## the aqueous cleavage of the Si-O bond of SiF3-OSiH3 (a cluster model of SiO2) by H3PO4, no further explicit waters, etchant at 1 mol/L, associative path
ωB97M-V/C-PCM//B3LYP-D4 results
remark: this method missed its lab check; the change with temperature is unreliable
log10 of the per-bond transition state theory rate in s⁻¹ at 80 °C in 1 M etchant: 3.2
log10 of the per-bond transition state theory rate in s⁻¹ at 160 °C in 1 M etchant: 3.4

## cleavage of the Ti–O bond by aqueous OH⁻ in the Ti(OH)3-OTi(OH)3 cluster model of TiO2, extra explicit H2O: 6, etchant: 1 mol/L, reaction type: hydrolysis
r2SCAN-D4/SMD//B3LYP-D4 results
remark: this method missed its lab check; the change with temperature is unreliable; the metal has fewer neighbors than in many solids, so may react far more easily than its film; the metal may hold too few waters; ωB97M-V's barriers on metals are below measured ones; forms with a further bridge, which can be much lower, were left out
log10 of the per-bond transition state theory rate in s⁻¹ at 80 °C in 1 M etchant: 7.1

## the aqueous cleavage of the Si-O bond of Si(NH2)3-OSiH3 (a cluster model of silicon oxynitride) by HF with H3PO4, 3 further explicit waters, etchant at 1 mol/L, its parts already together, associative path
ωB97M-V/C-PCM//B3LYP-D4 results
remark: this method missed its lab check; the change with temperature is unreliable; probably overstates the barrier, as another protonated group would leave first; a deeper minimum may come first, from which it would be higher
log10(k_Eyring/s⁻¹) per bond at 80 °C with 1 mol/L pre-associated etchant: -2.4
log10(k_Eyring/s⁻¹) per bond at 160 °C with 1 mol/L pre-associated etchant: 0.4

## wet-etch step in which H3PO4 in water breaks the Mo-O bond of the MoO3 cluster model MoO2(OH)-OMoO2OH, 3 additional explicit waters, etchant concentration 1 mol/L, via initial coordination of the entering group to the metal
r2SCAN-D4/SMD//B3LYP-D4 results
remark: this method missed its lab check; the change with temperature is unreliable; the metal has fewer neighbors than in many solids, so may react far more easily than its film; the metal may hold too few waters; ωB97M-V's barriers on metals are below measured ones; forms with a further bridge, which can be much lower, were left out
log10 of the per-bond transition state theory rate in s⁻¹ at 80 °C in 1 M etchant: 8.2

## cleavage of Hf–O in Hf(OH)3–OAl(OH)2(H2O) by OH⁻ (aq.), doped or mixed HfO2 cluster model, extra explicit H2O: 3, etchant: 1 mol/L, reaction type: hydrolysis
PBE0-D3(BJ)/SMD//B3LYP-D4 results
remark: this method missed its lab check; the change with temperature is unreliable; the metal has fewer neighbors than in many solids, so may react far more easily than its film; the metal may hold too few waters; ωB97M-V's barriers on metals are below measured ones; forms with a further bridge, which can be much lower, were left out
log10 of the per-bond transition state theory rate in s⁻¹ at 80 °C in 1 M etchant: 5.8

## H2O2/NH3 oxidation of the Ge-Ge bond in GeH(GeH3)2-GeH3, a cluster model of germanium, in water, 3 extra waters included explicitly, relative to the preassociated etchant at 1 M, single-step oxidation path
PBE0-D3(BJ)/SMD//B3LYP-D4 results
remark: this method missed its lab check; the change with temperature is unreliable; ωB97M-V's barriers for Ge and SiGe are far above those from measured etch rates
log10(k_Eyring/s⁻¹) per bond at 80 °C with 1 mol/L pre-associated etchant: -8.1

## Si–F bond cleavage in Si(OH)3-F by OH⁻ in aqueous solution, no extra explicit waters, [etchant] = 1 mol/L, by an associative mechanism
DLPNO-CCSD(T)/CBS//B3LYP-D4 plus ωB97M-V/SMD solvation results
remark: this method missed its lab check; the change with temperature is unreliable; with so few waters the barrier may be far off
log10 of the per-bond transition state theory rate in s⁻¹ at 80 °C in 1 M etchant: 3.9

## Zr-O bond scission of Zr(OSiH3)2(OH)-OSiH3 by water in aqueous solution, as a cluster model of Zr silicate, hydrolysis in pure H₂O, 3 explicit waters in addition to the reactants
PBE0-D3(BJ)/SMD//B3LYP-D4 results
remark: this method missed its lab check; the change with temperature is unreliable; the metal has fewer neighbors than in many solids, so may react far more easily than its film; the metal may hold too few waters; ωB97M-V's barriers on metals are below measured ones; forms with a further bridge, which can be much lower, were left out
base-10 logarithm of the per-bond Eyring rate (s⁻¹) in neat water at 80 °C: 6.5
base-10 logarithm of the per-bond Eyring rate (s⁻¹) in neat water at 160 °C: 6.3

## acid attack by aqueous H3O⁺ on the silicon nitride model cluster SiF3-N(SiH3)2 with hydrolysis of its Si–N bond, 1 extra explicit H2O, etchant concentration 1 mol/L, stepwise via adduct
PBE0-D3(BJ)/SMD//B3LYP-D4 results
remark: this method missed its lab check; the change with temperature is unreliable; with so few waters the barrier may be far off; ωB97M-V's Si-N barriers are far below those from measured etch rates
log10 of the per-bond transition state theory rate in s⁻¹ at 80 °C in 1 M etchant: -2.3
log10 of the per-bond transition state theory rate in s⁻¹ at 160 °C in 1 M etchant: -0.9

## the aqueous cleavage of the Ge-Ge bond of GeH2(GeH3)-GeH3 (a cluster model of germanium) by OH⁻, 6 further explicit waters, etchant at 1 mol/L, direct path with no adduct
r2SCAN-D4/SMD//B3LYP-D4 results
remark: this method missed its lab check; the change with temperature is unreliable; ωB97M-V's barriers for Ge and SiGe are far above those from measured etch rates
log10 of the per-bond transition state theory rate in s⁻¹ at 80 °C in 1 M etchant: -3.3

## hydrolysis of the Si–F bond in Si(SiH3)3–F (a cluster model of halogen-etched silicon) in aqueous solution, associative pathway in pure water, 4 extra explicit H2O
PBE0-D3(BJ)/SMD//B3LYP-D4 results
remark: this method missed its lab check; the change with temperature is unreliable
base-10 logarithm of the per-bond Eyring rate (s⁻¹) in neat water at 80 °C: 0.1
base-10 logarithm of the per-bond Eyring rate (s⁻¹) in neat water at 160 °C: 0.6

## the aqueous cleavage of the Sn-O bond of Sn(OH)2F-OSn(OH)3 (a cluster model of SnO2) by H3PO4, 3 further explicit waters, etchant at 1 mol/L, a path on which the metal first binds the new group
LC-ωPBE-D3(BJ)/SMD//B3LYP-D4 results
remark: this method missed its lab check; the change with temperature is unreliable; rough, as its top isn't a saddle; the metal has fewer neighbors than in many solids, so may react far more easily than its film; the metal may hold too few waters; ωB97M-V's barriers on metals are below measured ones; forms with a further bridge, which can be much lower, were left out
log10 of the per-bond transition state theory rate in s⁻¹ at 80 °C in 1 M etchant: 4.2
log10 of the per-bond transition state theory rate in s⁻¹ at 160 °C in 1 M etchant: 5.8

## aqueous reaction of HF with SiF3–N(SiH3)2 (a molecular model of silicon nitride) to cleave the Si–N linkage, 1 extra explicit H2O, etchant concentration 1 mol/L, stepwise via adduct
ωB97M-V/C-PCM//B3LYP-D4 results
remark: this method missed its lab check; the change with temperature is unreliable; ωB97M-V's Si-N barriers are far below those from measured etch rates
log10 of the per-bond transition state theory rate in s⁻¹ at 80 °C in 1 M etchant: -0.2

## wet-etch step in which H3PO4 in water breaks the Hf-O bond of the HfO2 cluster model HfF3-OHf(OH)3, 3 additional explicit waters, etchant concentration 1 mol/L, via initial coordination of the entering group to the metal
LC-ωPBE-D3(BJ)/SMD//B3LYP-D4 results
remark: this method missed its lab check; the change with temperature is unreliable; the metal has fewer neighbors than in many solids, so may react far more easily than its film; the metal may hold too few waters; ωB97M-V's barriers on metals are below measured ones; forms with a further bridge, which can be much lower, were left out
log10 of the per-bond transition state theory rate in s⁻¹ at 80 °C in 1 M etchant: 5.2
log10 of the per-bond transition state theory rate in s⁻¹ at 160 °C in 1 M etchant: 6.6

## cleavage of the Al–As bond by aqueous OH⁻ in the AlCl2(H2O)-AsH2 cluster model of AlAs, extra explicit H2O: 3, etchant: 1 mol/L, reaction type: hydrolysis
LC-ωPBE-D3(BJ)/SMD//B3LYP-D4 results
remark: this method missed its lab check; the change with temperature is unreliable; the metal has fewer neighbors than in many solids, so may react far more easily than its film; the metal may hold too few waters; ωB97M-V's barriers on metals are below measured ones
log10 of the per-bond transition state theory rate in s⁻¹ at 80 °C in 1 M etchant: 6.3

## Sn–N bond-breaking step in wet etching of surface-oxidized tin nitride by aqueous HF with H3O⁺ (Sn(OH)3-NHSn(OH)3 cluster), explicit solvation by 3 extra waters, 1 molar etchant in preassociated form, bond from metal to entering group formed first
ωB97M-V/C-PCM//B3LYP-D4 results
remark: this method missed its lab check; the change with temperature is unreliable; the metal has fewer neighbors than in many solids, so may react far more easily than its film; the metal may hold too few waters; ωB97M-V's barriers on metals are below measured ones; forms with a further bridge, which can be much lower, were left out
log10(k_Eyring/s⁻¹) per bond at 80 °C with 1 mol/L pre-associated etchant: 0.6

## the aqueous oxidation of the Ge-Ge bond of Ge(GeH3)3-GeH3 (a cluster model of germanium) by H2SO5, 3 further explicit waters, etchant at 1 mol/L, its parts already together, one-step oxidation
r2SCAN-D4/SMD//B3LYP-D4 results
remark: this method missed its lab check; the change with temperature is unreliable; another saddle is lower in this method; ωB97M-V's barriers for Ge and SiGe are far above those from measured etch rates
log10(k_Eyring/s⁻¹) per bond at 80 °C with 1 mol/L pre-associated etchant: -2.7
log10(k_Eyring/s⁻¹) per bond at 130 °C with 1 mol/L pre-associated etchant: -1.9

## aqueous cleavage of the Si-O bond of Si(OSiH3)3-OH (a cluster model of SiO2) by OH⁻ with N(CH3)4⁺, extra explicit H2O: 3, etchant: 1 mol/L, preassociated, mechanism: associative
r2SCAN-D4/SMD//B3LYP-D4 results
remark: this method missed its lab check; the change with temperature is unreliable
log10(k_Eyring/s⁻¹) per bond at 80 °C with 1 mol/L pre-associated etchant: 2.8

## the aqueous cleavage of the W-O bond of WO2(OH)-OWO2OH (a cluster model of WO3) by two HF, 3 further explicit waters, etchant at 1 mol/L, its parts already together, a path on which the metal first binds the new group
LC-ωPBE-D3(BJ)/SMD//B3LYP-D4 results
remark: this method missed its lab check; the change with temperature is unreliable; the metal has fewer neighbors than in many solids, so may react far more easily than its film; the metal may hold too few waters; ωB97M-V's barriers on metals are below measured ones; forms with a further bridge, which can be much lower, were left out
log10(k_Eyring/s⁻¹) per bond at 80 °C with 1 mol/L pre-associated etchant: 5.0

## Si–P bond cleavage of the SiF3–PH2 cluster (P-doped Si model) by OH⁻ in water, extra explicit waters: 3, etchant: 1 M, mechanism: associative
PBE0-D3(BJ)/SMD//B3LYP-D4 results
remark: this method missed its lab check; the change with temperature is unreliable
log10 of the per-bond transition state theory rate in s⁻¹ at 80 °C in 1 M etchant: 4.8

## wet-etch step in which HF in water breaks the Si-O bond of the SiO2 cluster model SiF3-OSi(OH)3, extra explicit waters: 2, etchant: 1 M, mechanism: associative
PBE0-D3(BJ)/SMD//B3LYP-D4 results
remark: this method missed its lab check; the change with temperature is unreliable
log10 of the per-bond transition state theory rate in s⁻¹ at 80 °C in 1 M etchant: 4.4

## Si–Si bond cleavage in the silicon cluster model SiHF2-SiH3 by HF2⁻ in the presence of NH4⁺ in aqueous solution, extra explicit H2O: 3, etchant: 1 mol/L, preassociated, mechanism: associative
ωB97M-V/C-PCM//B3LYP-D4 results
remark: this method missed its lab check; the change with temperature is unreliable
log10(k_Eyring/s⁻¹) per bond at 80 °C with 1 mol/L pre-associated etchant: 0.0

## Si-N bond breaking by H2O, with assistance from NH3, in the water-solvated Si(CH3)3-NHSiH3 cluster model of SiCN, extra explicit waters: 3, etchant: 1 M, mechanism: associative
ωB97M-V/C-PCM//B3LYP-D4 results
remark: this method missed its lab check; the change with temperature is unreliable; ωB97M-V's Si-N barriers are far below those from measured etch rates
log10 of the per-bond transition state theory rate in s⁻¹ at 80 °C in 1 M etchant: -7.6

## wet-etch step in which HF in water breaks the In-As bond of the InAs cluster model In(OH)2(H2O)-AsH2, 2 additional explicit waters, etchant concentration 1 mol/L, via initial coordination of the entering group to the metal
PBE0-D3(BJ)/SMD//B3LYP-D4 results
remark: this method missed its lab check; the change with temperature is unreliable; the metal has fewer neighbors than in many solids, so may react far more easily than its film; the metal may hold too few waters; ωB97M-V's barriers on metals are below measured ones
log10 of the per-bond transition state theory rate in s⁻¹ at 80 °C in 1 M etchant: -1.2